Calculated properties

ilmenite-type MnVO3 (P-1); r2SCAN+U; μ_0M: 0.00 T; energy gain of the FM state over the most stable alternative spin configuration: -7 meV per magnetic atom
Ca1 Cr1 O3 (Pnma); r2SCAN; μ_0M: 0.00 T; energy gain of the FM state over the most stable alternative spin configuration: -25 meV per magnetic atom
Co24 Os1 Pt23 (Cm); r2SCAN; μ_0M: 1.05 T; unsigned degree of spin polarisation at E_F: 45 %; energy gain of the FM state over the most stable alternative spin configuration: 14 meV per magnetic atom
LiCa2CeSeS3 (Pnma); r2SCAN (remark: the magnetic order is undecided); μ_0M: 0.00 T
Mg1 O10 V4 (P-1); r2SCAN+U (remark: the magnetic order is undecided); μ_0M: 0.13 T; energy gain of the FM state over the most stable alternative spin configuration: 0.0 meV per magnetic atom
Au1 Ca2 Cu6 O24 Pt7 (P-1); r2SCAN+U (remark: the magnetic order is undecided); μ_0M: 0.08 T
Fe2 Mn1 Sn3 (Cmmm); r2SCAN; μ_0M: 0.79 T; energy gain of the FM state over the most stable alternative spin configuration: 9.1 meV per magnetic atom